Calculated properties

Calculations on C3Zr4 (C2/m) with DFT-r2SCAN yield an ε′(633 nm) of 5.7 and an Im(ε) at 633 nm of 14.